Compound & Case & Functional & Remark & Result \\
\hline
clean W(100) & one impact of a neutral 15 eV He atom, incident along the normal, on a line that passes 1.29 Å from W at the top and 1.64 Å from W at the top, slab at 0 K & r²SCAN molecular dynamics & one trajectory, not a mean & end-of-run kinetic energy of the non-escaping atoms at t = 125 fs 1.17 eV; ΔE$_{pot}$ at end of run (125 fs) 1.93 eV; energy lost to the surrounding solid (modeled as damping) by the end of the simulation at 125 fs 0.44 eV \\
clean Pt(111) & one impact of a neutral 6.8 eV Xe atom, incident at 45° from the normal, on a line that passes 1.61 Å from Pt at the top and 1.20 Å from Pt at the top, slab at 0 K & r²SCAN molecular dynamics & one trajectory, not a mean & end-of-run kinetic energy of the non-escaping atoms at t = 439 fs 0.68 eV; ΔE$_{pot}$ at end of run (439 fs) 1.11 eV; energy lost to the surrounding solid (modeled as damping) by the end of the simulation at 439 fs 0.78 eV \\
p(2×2) asymmetric-dimer model of clean Si(100) & one impact of a neutral 50 eV Ar atom, incident along the normal, aimed at a point 0.1 Å from the middle of the widest gap between the top atoms, on a line that passes 2.00 Å from Si 1.4 Å below the top and 0.10 Å from Si 2.7 Å below the top, slab at 0 K & r²SCAN molecular dynamics & the slab is thin for this impact; one trajectory, not a mean & end-of-run kinetic energy of the non-escaping atoms at t = 690 fs 1.96 eV; ΔE$_{pot}$ at end of run (690 fs) 10.02 eV; energy lost to the surrounding solid (modeled as damping) by the end of the simulation at 690 fs 11.13 eV \\
m-HfO$_{2}$($\bar{1}$11) fluorinated to 18.3 F atoms/nm² & one impact of a neutral 35 eV Ar atom, incident along the normal, on a line that passes 1.14 Å from F 1.0 Å above the top and 1.30 Å from Hf 0.5 Å below the top, slab at 0 K & r²SCAN molecular dynamics & one trajectory, not a mean & end-of-run kinetic energy of the non-escaping atoms at t = 275 fs 9.27 eV; ΔE$_{pot}$ at end of run (275 fs) 13.19 eV; energy lost to the surrounding solid (modeled as damping) by the end of the simulation at 275 fs 8.23 eV \\